Relaxed structures from a DFT study of Ga on Ta's site in Ta (Im-3m)

They can include metastable forms and reference structures, such as a clean host or a free molecule. Learned potentials proposed many of the starting structures, and made any amorphous part.

A periodic cell (GaTa127), relaxed in PBEsol:
128
Lattice="0 13.1224 0 13.1224 0 0 0 0 -13.1224" pbc="T T T"
Ta 6.563 3.275 -13.119
Ta 3.276 6.561 -13.119
Ta 9.848 6.562 -13.119
Ta 6.562 9.847 -13.119
Ta 4.909 1.64 -11.483
Ta 8.216 1.64 -11.483
Ta 1.652 1.653 -11.495
Ta 11.472 1.652 -11.495
Ta 1.639 4.907 -11.483
Ta 4.924 4.923 -11.48
Ta 8.201 4.923 -11.481
Ta 11.483 4.908 -11.483
Ta 1.64 8.213 -11.483
Ta 4.923 8.2 -11.481
Ta 8.201 8.201 -11.48
Ta 11.484 8.215 -11.483
Ta 1.653 11.472 -11.495
Ta 4.908 11.483 -11.484
Ta 8.215 11.482 -11.483
Ta 11.472 11.472 -11.495
Ga 0.001 0.001 -9.845
Ta 3.289 0.001 -9.844
Ta 6.563 0 -9.844
Ta 9.835 0 -9.843
Ta 0 3.288 -9.843
Ta 3.281 3.281 -9.844
Ta 6.563 3.28 -9.843
Ta 9.842 3.28 -9.842
Ta 0 6.562 -9.844
Ta 3.281 6.561 -9.844
Ta 6.562 6.562 -9.844
Ta 9.843 6.562 -9.843
Ta 0.001 9.834 -9.844
Ta 3.28 9.842 -9.844
Ta 6.562 9.842 -9.844
Ta 9.843 9.842 -9.843
Ta 4.909 1.639 -8.205
Ta 8.214 1.639 -8.204
Ta 1.653 1.653 -8.192
Ta 11.472 1.652 -8.191
Ta 1.64 4.907 -8.204
Ta 4.923 4.923 -8.207
Ta 8.2 4.923 -8.207
Ta 11.484 4.908 -8.204
Ta 1.64 8.214 -8.205
Ta 4.922 8.201 -8.207
Ta 8.2 8.201 -8.206
Ta 11.484 8.214 -8.203
Ta 1.652 11.472 -8.192
Ta 4.908 11.483 -8.205
Ta 8.215 11.482 -8.204
Ta 11.473 11.472 -8.192
Ta 0.002 0 -6.554
Ta 3.281 0.001 -6.563
Ta 6.561 0 -6.564
Ta 9.842 -0.001 -6.563
Ta 0.001 3.281 -6.562
Ta 3.284 3.283 -6.56
Ta 6.562 3.275 -6.569
Ta 9.839 3.283 -6.561
Ta 0.001 6.562 -6.563
Ta 3.276 6.561 -6.568
Ta 6.561 6.562 -6.552
Ta 9.848 6.562 -6.569
Ta 0.002 9.842 -6.563
Ta 3.283 9.84 -6.561
Ta 6.561 9.847 -6.569
Ta 9.84 9.839 -6.561
Ta 1.64 1.64 -4.935
Ta 4.923 1.638 -4.921
Ta 8.201 1.637 -4.922
Ta 11.483 1.639 -4.936
Ta 1.638 4.923 -4.921
Ta 4.922 4.922 -4.922
Ta 8.201 4.922 -4.922
Ta 11.486 4.923 -4.921
Ta 1.638 8.2 -4.921
Ta 4.922 8.201 -4.922
Ta 8.2 8.201 -4.922
Ta 11.487 8.201 -4.921
Ta 1.641 11.484 -4.935
Ta 4.923 11.486 -4.921
Ta 8.2 11.485 -4.921
Ta 11.484 11.482 -4.935
Ta 0 0 -3.281
Ta 3.282 0.001 -3.282
Ta 6.562 0.001 -3.282
Ta 9.842 -0.001 -3.282
Ta 0 3.281 -3.283
Ta 3.275 3.276 -3.282
Ta 6.562 3.292 -3.283
Ta 9.848 3.276 -3.283
Ta 0.001 6.562 -3.283
Ta 3.292 6.561 -3.283
Ta 6.561 6.561 -3.283
Ta 9.831 6.562 -3.283
Ta 0.002 9.843 -3.282
Ta 3.276 9.847 -3.282
Ta 6.561 9.83 -3.282
Ta 9.847 9.848 -3.283
Ta 1.64 1.641 -1.63
Ta 4.924 1.638 -1.643
Ta 8.201 1.638 -1.644
Ta 11.482 1.64 -1.631
Ta 1.637 4.923 -1.643
Ta 4.923 4.922 -1.643
Ta 8.202 4.922 -1.643
Ta 11.485 4.923 -1.644
Ta 1.638 8.2 -1.643
Ta 4.922 8.2 -1.643
Ta 8.201 8.201 -1.644
Ta 11.487 8.201 -1.644
Ta 1.64 11.484 -1.629
Ta 4.923 11.486 -1.643
Ta 8.2 11.485 -1.644
Ta 11.483 11.483 -1.63
Ta 0.001 0.001 -0.01
Ta 3.281 0.002 -0.002
Ta 6.562 0.001 -0.002
Ta 9.842 0 -0.002
Ta -0.001 3.281 -0.003
Ta 3.284 3.284 -0.005
Ta 9.84 3.283 -0.005
Ta 0 6.561 -0.001
Ta 6.562 6.561 -0.013
Ta 0.002 9.843 -0.001
Ta 3.283 9.839 -0.004
Ta 9.84 9.839 -0.004
